Formula & Space group & System & Functional & Remark & Result \\
\hline
AlLaSi2 & P-3m1 & - & DFT-HSE06 & - & density of states within about 0.2 eV of the Fermi level 0.246 states/eV per atom \\
AgInHfS3 & Cmcm & (010) surface, 7.5 Å film & DFT-PBEsol & - & electron affinity 4.1 eV \\
HgCdSTe & P3m1 & neutral Cd antisite on the Te site (Cd_Te) (site 3 of 3), 36-atom cell, from the pure elements & DFT-r2SCAN & - & defect formation energy 2.3 eV \\
PbFrSb & C2/m & (010) surface plane, 9.2 Å film & DFT-r2SCAN & - & electron affinity 3.0 eV \\
tetraberyllium boride & P4/nmm & (100) surface plane, 6.7 Å film & DFT-PBEsol & - & work function 4.8 eV \\
RhLaMgGe2 & I-4m2 & - & PET-OMat-S (machine-learned potential) & - & energy of formation -0.7 eV per atom \\
InZnSc & P-62m & - & DFT-PBEsol & - & lowest optical phonon at the zone centre (negative if imaginary) 78.27 cm⁻¹ \\
Pd7Ru & Fm-3m & Mo at the Ru position (Mo_Ru), 1 in 4 & DFT-HSE06 & doubtful & net spin moment of the cell 16.29 μB; largest spin moment on one atom 2.889 μB \\
ZrGeO4 & I41/a & Ag substituting for Ge, 1 in 4 & DD-r2SCANH & - & calculated widest gap near the Fermi level 3.219 eV; calculated gap between filled and empty levels 2.547 eV; net spin moment of the cell 1 μB; largest spin moment on one atom 0.313 μB \\
GaInP2 & R3m & neutral P-site vacancy (V_P) (site 7 of 8), 48-atom cell, from the pure elements & DFT-r2SCAN & - & defect formation energy 3.5 eV \\
Cu7Co & P21/m & (010) surface plane, 3.7 Å film & HSEsol & - & density of states within about 0.2 eV of the Fermi level 0.225 states/eV per atom \\
Ba3Hf3As5P & Cm & - & HISS & - & calculated band gap 0.0 eV \\